DFT results

| compound | space group | case | method | remark | Hf-177 isotropic HFCC [MHz] | ¹⁷⁷Hf dipolar HFC A$_{dip}$ (A∥ = A$_{iso}$ + 2A_dip) [MHz] |
|---|---|---|---|---|---|---|
| monoclinic hafnium(IV) oxide | P2$_1$/c | Ti atom occupying a Hf lattice site neighboring interstitial Li ($\mathrm{Ti_{Hf}}$–$\mathrm{Li_{i}}$), charge 0, spin 1/2, about C1 symmetry, nucleus: Hf with 7 O at 2.04 to 2.25 Å, 3.37 Å from the atom with the most spin | r2SCAN on HSE06 geometries | hardly checked against measurements for such a metal; the isotropic part lacks core polarization | 6.18 | -0.21 |
| hafnium zirconate (HfZrO$_4$) | Pc | Sr atom occupying a Hf lattice site neighboring a Ta atom occupying a Hf lattice site (SrHf–TaHf), polar orthorhombic phase, Hf and Zr in alternate (001) planes, charge -2, spin 1/2, about C1 symmetry, nucleus: Hf with 7 O at 2.03 to 2.26 Å, 3.75 Å from the atom with the most spin | DD-PBE0 on HSE06 geometries | hardly checked against measurements for such a metal; the isotropic part lacks core polarization | 2.52 | 0.40 |